Simulation summary

Ni7Pd5Sc2Ti2 in I-42m
functional: r2SCAN
heat of formation: -0.53 eV per atom

MgSc6Sn in P-6m2
functional: PET-OMat-S (machine-learned potential)
heat of formation: -0.22 eV per atom

Br3ClCs2I2Ta in Fmm2
functional: HSE06
heat of formation: -1.42 eV per atom

Ga2GeTe in I-42d
functional: PET-OMat-S+D3(BJ) (machine-learned potential)
heat of formation: -0.16 eV per atom

AuIn3Zr4 in P4/mmm
functional: r2SCAN+D3(BJ)
heat of formation: -0.49 eV per atom

Al3C4Nb8Ru in Imm2
functional: r2SCAN
heat of formation: -0.57 eV per atom

B7Mg in Imma
functional: r2SCAN
heat of formation: -0.16 eV per atom

Ba2O3Zn in C2/c
functional: r2SCAN+rVV10
heat of formation: -2.52 eV per atom

CHf2N2Nb2 in Imm2
functional: r2SCAN+SOC
remark: doubtful: it includes the strain energy of another functional's geometry
heat of formation: -1.19 eV per atom

Ag3RbTe2 in C2/m
functional: HSE06
remark: doubtful: it includes the strain energy of another functional's geometry
heat of formation: -0.49 eV per atom

CuH6IrK2 in P-3m1
functional: r2SCAN
heat of formation: -0.35 eV per atom

Cu3La in P6_3/mmc
functional: HSE06
heat of formation: -0.10 eV per atom

GaGeIr2La in P4/nmm
functional: PET-OMat-S (machine-learned potential)
heat of formation: -0.79 eV per atom

Ge3N4O3Y2 in P-42_1m
functional: OFR2
remark: doubtful: it includes the strain energy of another functional's geometry
heat of formation: -1.50 eV per atom

MoPdVW in I4mm
functional: r2SCAN
heat of formation: -0.04 eV per atom

BiLaTeY in R3m
functional: r2SCAN
heat of formation: -1.48 eV per atom